First-principles data

Formula	Case	Method	Remark	Fermi contact term for ¹¹⁵In [MHz]	Smallest-magnitude eigenvalue of the In-115 hyperfine matrix [MHz]	¹¹⁵In A-tensor principal value (middle by absolute value) [MHz]	Strongest principal hyperfine coupling to the indium-115 nucleus [MHz]
non-crystalline InGaZnO4 formed by cooling at 270 kelvin per picosecond	In atom (neighbours O at 2.12, 2.18, 2.20, 2.21 and 2.32 Å; nearest metal Ga at 3.02 Å; 3.52 Å from the defect) at an O vacancy holding one H (charge 0; as H on metal; the missing O was bonded to 2 In and 2 Zn; nearest metals Zn at 1.9 Å, In at 2.0 Å, In at 2.5 Å, Zn at 2.8 Å and In at 3.5 Å)	HSE06 on r²SCAN geometries	not checked against measurements; a learned potential made the glass; this method's Ga and In couplings were 30 to 70% too small in two measured radicals; the isotropic part lacks core polarization; this form is never the stable one in HSE06	299	254	258	384